DFT results

According to scalar-relativistic r2SCAN, an isolated pair of neutral C and Mn atoms (lowest electronic state found, spin-unrestricted) has a mean-square total spin ⟨S²⟩ at a distance of 0.8 Å of 0.89, a mean-square total spin ⟨S²⟩ at a distance of 0.9 Å of 3.76, a mean-square total spin ⟨S²⟩ at a distance of 1 Å of 3.76, a mean-square total spin ⟨S²⟩ at a distance of 1.1 Å of 3.77, a mean-square total spin ⟨S²⟩ at a distance of 1.2 Å of 3.79 and a mean-square total spin ⟨S²⟩ at a distance of 1.3 Å of 3.83. According to scalar-relativistic r2SCAN, a pair of neutral N and Cs atoms in vacuum (lowest-energy spin-unrestricted solution found) has a mean-square total spin ⟨S²⟩ at a distance of 1.1 Å of 0.00, a mean-square total spin ⟨S²⟩ at a distance of 1.2 Å of 0.00, a mean-square total spin ⟨S²⟩ at a distance of 1.3 Å of 0.00, a mean-square total spin ⟨S²⟩ at a distance of 1.4 Å of 0.00, a mean-square total spin ⟨S²⟩ at a distance of 1.5 Å of 0.00 and a mean-square total spin ⟨S²⟩ at a distance of 1.6 Å of 0.00. At the scalar-relativistic r2SCAN level, an isolated pair of neutral Br and Cs atoms (lowest electronic state found, spin-unrestricted) shows a mean-square total spin ⟨S²⟩ at a distance of 2.2 Å of 0.00, a mean-square total spin ⟨S²⟩ at a distance of 2.4 Å of 0.00 and a mean-square total spin ⟨S²⟩ at a distance of 2.6 Å of 0.00. At the scalar-relativistic r2SCAN level, a pair of neutral Sc and Hg atoms in vacuum (lowest-energy spin-unrestricted solution found) shows a mean-square total spin ⟨S²⟩ at a distance of 0.7 Å of 3.77, a mean-square total spin ⟨S²⟩ at a distance of 0.8 Å of 3.77, a mean-square total spin ⟨S²⟩ at a distance of 0.9 Å of 3.77, a mean-square total spin ⟨S²⟩ at a distance of 1 Å of 3.77, a mean-square total spin ⟨S²⟩ at a distance of 1.1 Å of 3.77 and a mean-square total spin ⟨S²⟩ at a distance of 1.2 Å of 3.76. At the scalar-relativistic r2SCAN level, an isolated neutral Kr–Kr atom pair (lowest-energy spin-unrestricted solution found) shows a mean-square total spin ⟨S²⟩ at a distance of 0.3 Å of 0.00, a mean-square total spin ⟨S²⟩ at a distance of 0.35 Å of 0.00, a mean-square total spin ⟨S²⟩ at a distance of 0.4 Å of 0.68, a mean-square total spin ⟨S²⟩ at a distance of 0.45 Å of 0.00, a mean-square total spin ⟨S²⟩ at a distance of 0.5 Å of 0.00 and a mean-square total spin ⟨S²⟩ at a distance of 0.6 Å of 2.00. According to scalar-relativistic r2SCAN, a pair of neutral Cr and Tl atoms in vacuum (lowest-energy spin-unrestricted solution found) has a mean-square total spin ⟨S²⟩ at a distance of 2.2 Å of 9.45, a mean-square total spin ⟨S²⟩ at a distance of 2.4 Å of 8.80 and a mean-square total spin ⟨S²⟩ at a distance of 2.6 Å of 8.88. At the scalar-relativistic r2SCAN level, a pair of neutral Si and Te atoms in vacuum (lowest-energy spin-unrestricted solution found) shows a mean-square total spin ⟨S²⟩ at a distance of 0.6 Å of 0.00, a mean-square total spin ⟨S²⟩ at a distance of 0.7 Å of 0.00, a mean-square total spin ⟨S²⟩ at a distance of 0.8 Å of 0.00, a mean-square total spin ⟨S²⟩ at a distance of 0.9 Å of 0.00, a mean-square total spin ⟨S²⟩ at a distance of 1 Å of 0.00 and a mean-square total spin ⟨S²⟩ at a distance of 1.1 Å of 0.00. According to scalar-relativistic r2SCAN, a pair of neutral Ti and Kr atoms in vacuum (lowest-energy spin-unrestricted solution found) has a mean-square total spin ⟨S²⟩ at a distance of 1.2 Å of 1.00, a mean-square total spin ⟨S²⟩ at a distance of 1.3 Å of 1.00, a mean-square total spin ⟨S²⟩ at a distance of 1.4 Å of 1.00, a mean-square total spin ⟨S²⟩ at a distance of 1.5 Å of 2.11, a mean-square total spin ⟨S²⟩ at a distance of 1.6 Å of 2.11 and a mean-square total spin ⟨S²⟩ at a distance of 1.8 Å of 2.12. According to scalar-relativistic r2SCAN, a pair of neutral Zn and Tc atoms in vacuum (lowest-energy spin-unrestricted solution found) has a mean-square total spin ⟨S²⟩ at a distance of 0.3 Å of 0.76, a mean-square total spin ⟨S²⟩ at a distance of 0.35 Å of 0.76, a mean-square total spin ⟨S²⟩ at a distance of 0.4 Å of 0.76, a mean-square total spin ⟨S²⟩ at a distance of 0.45 Å of 0.76, a mean-square total spin ⟨S²⟩ at a distance of 0.5 Å of 0.76 and a mean-square total spin ⟨S²⟩ at a distance of 0.6 Å of 0.76. According to scalar-relativistic r2SCAN, a pair of neutral Br and Cd atoms in vacuum (lowest-energy spin-unrestricted solution found) has a mean-square total spin ⟨S²⟩ at a distance of 0.7 Å of 0.75, a mean-square total spin ⟨S²⟩ at a distance of 0.8 Å of 0.75, a mean-square total spin ⟨S²⟩ at a distance of 0.9 Å of 0.75, a mean-square total spin ⟨S²⟩ at a distance of 1 Å of 0.75, a mean-square total spin ⟨S²⟩ at a distance of 1.1 Å of 0.75 and a mean-square total spin ⟨S²⟩ at a distance of 1.2 Å of 0.75. According to scalar-relativistic r2SCAN, a pair of neutral Al and Cl atoms in vacuum (lowest-energy spin-unrestricted solution found) has a mean-square total spin ⟨S²⟩ at a distance of 0.9 Å of 0.00, a mean-square total spin ⟨S²⟩ at a distance of 1 Å of 0.00, a mean-square total spin ⟨S²⟩ at a distance of 1.1 Å of 0.00, a mean-square total spin ⟨S²⟩ at a distance of 1.2 Å of 0.00, a mean-square total spin ⟨S²⟩ at a distance of 1.3 Å of 0.00 and a mean-square total spin ⟨S²⟩ at a distance of 1.4 Å of 0.00. According to scalar-relativistic r2SCAN, a pair of neutral Fe and Os atoms in vacuum (lowest-energy spin-unrestricted solution found) has a mean-square total spin ⟨S²⟩ at a distance of 0.7 Å of 6.03, a mean-square total spin ⟨S²⟩ at a distance of 0.8 Å of 6.03, a mean-square total spin ⟨S²⟩ at a distance of 0.9 Å of 6.05, a mean-square total spin ⟨S²⟩ at a distance of 1 Å of 6.07, a mean-square total spin ⟨S²⟩ at a distance of 1.1 Å of 2.01 and a mean-square total spin ⟨S²⟩ at a distance of 1.2 Å of 2.01.